Simulation summary

[MACE-MPA-0+D3(BJ) (machine-learned potential)] CdHgGeSiP4 (space group I-4): heat of formation = -0.1 eV per atom
[BLYP] LaNi2In (space group R-3m) (remark: doubtful: it includes the strain energy of another functional's geometry): heat of formation = -0.3 eV per atom
[PET-MAD-S 1.6 (machine-learned potential)] Ti2NbZn3 (space group P4/mmm): heat of formation = -0.2 eV per atom
[MACE-MPA-0 (machine-learned potential)] Ge2Si2C (space group Cm): heat of formation = 0.3 eV per atom
[r2SCAN+SOC] Ti2Ga3 (space group P4/m) (remark: doubtful: it includes the strain energy of another functional's geometry): heat of formation = -0.5 eV per atom
[PET-OMat-S (machine-learned potential)] Cd5ZnS4Te2 (space group Pmm2): heat of formation = -0.6 eV per atom
[PBEsol] La2CoCuO6 (space group R-3): heat of formation = -2.2 eV per atom
[PBEsol] YScAuAg (space group F-43m): heat of formation = -0.6 eV per atom
[r2SCAN] CrNi5 (space group P-62m) (remark: doubtful): heat of formation = 0.1 eV per atom
[r2SCAN+SOC] Ti2AgAl3 (space group Cmmm): heat of formation = -0.4 eV per atom
[PBEsol] Ag2Cu7 (space group R-3): heat of formation = 0.1 eV per atom
[r2SCAN+SOC] Au3In4Bi3 (space group P3m1) (remark: doubtful: it includes the strain energy of another functional's geometry): heat of formation = -0.1 eV per atom
[LDA] Ti2WCo3Al3 (space group Amm2) (remark: doubtful: it includes the strain energy of another functional's geometry): heat of formation = -0.3 eV per atom
[r2SCAN+D3(BJ)] ordered Si0.5Ge0.5S2 (space group I41/a): heat of formation = -0.6 eV per atom
[PET-OMat-S (machine-learned potential)] BaSrHfS4 (space group Cmmm): heat of formation = -1.9 eV per atom
[PBEsol] SrIrCoB2 (space group I-4m2): heat of formation = -0.4 eV per atom
[HSE06] Ca3SiS (space group Imma) (remark: doubtful: it includes the strain energy of another functional's geometry): heat of formation = -1.0 eV per atom
[PBEsol] La4PdPt3Ge4N4 (space group I-42m): heat of formation = -1.0 eV per atom
[vdW-DF-cx] Cs2NbCl4Br2 (space group I4/mmm): heat of formation = -2.1 eV per atom
[MACE-MPA-0 (machine-learned potential)] ordered Sr1.5Ca0.5Zn (space group P4mm): heat of formation = -0.1 eV per atom
[r2SCAN] Co4Sb4TeS3 (space group P1): heat of formation = -0.3 eV per atom
[LDA] TiAl2 (space group Pmmn) (remark: doubtful: it includes the strain energy of another functional's geometry): heat of formation = -0.2 eV per atom
[PET-OMat-S (machine-learned potential)] Ga10AlInSb8As4 (space group P1): heat of formation = -0.2 eV per atom
[rVV10] Mn2CoO6 (space group C2/m) (remark: not the ground state): heat of formation = -1.5 eV per atom